| crystal | case | theory | remark | Lu segregation energy from the middle of the slab, negative values favourable [eV per Lu] |
|---|---|---|---|---|
| free-standing wurtzite (P6_3mc) AlN(10-10) slab with 6 cation layers | 3×2 cell, bare, doped with 1 Lu for Al per 92 Å² cell, dopants in the outermost cation layer | r2SCAN+rVV10 | this method missed its lab check | -1.612 |
| 6-cation-layer unsupported (101) slab of anatase TiO2 (space group I41/amd) | 2×1 cell, bare, doped with 2 Lu for Ti and 1 O vacancy per 39 Å² cell, dopants in the outermost cation layer | r2SCAN+rVV10 | this method missed its lab check | -0.230 |
| unsupported (100) nanosheet comprising 6 cationic layers of orthorhombic Pca21-Hf0.5Zr0.5O2 | polar axis c, Hf and Zr in alternate planes, 1×2 cell, bare, doped with 2 Lu for Hf and 1 O vacancy per 51 Å² cell, dopants in the second cation layer at the face with the lower vacuum level before doping | PBEsol on r2SCAN+rVV10 geometries | the same calculation in r2SCAN+rVV10 missed its lab check; the doped film is only metastable; includes a rearrangement of a face with the dopants in the middle | -0.136 |
| freestanding (-111)-oriented monoclinic ZrO2 (P21/c) thin film with a thickness of 6 cation layers | bare, doped with 2 Lu for Zr and 1 O vacancy per 44 Å² cell, dopants in the outermost cation layer | r2SCAN on r2SCAN+rVV10 geometries | the same calculation in r2SCAN+rVV10 missed its lab check | -0.741 |